Simulation summary

Crystal & Symmetry & Case & Functional & Remark & Result & experiment \\
\hline
rock-salt LiCl & - & - & r²SCAN & - & length of lattice vector a 5.112 Å; volumetric mass density 2.107 g/cc; mean NN distance 2.556 Å; minimum interatomic distance 2.556 Å & a = 5.14 Å (cubic, 298 K, asymmetric X-ray film method), density = 2.068 g/cm³ (rock-salt, 298 K) \\
CdHfO3 & R3c & - & GGA-PBE & doubtful: it includes the strain energy of another functional's geometry & enthalpy of formation -2.56 eV per atom & - \\
Hg$_{2}$SiO$_{4}$ & Fddd & 2D form, 2-layer-thick film & LDA & - & IP 7.01 eV & - \\
InGaB$_{2}$Sb$_{4}$ & Cm & - & r²SCAN & - & cell volume per atom 24.5 A^3/atom & - \\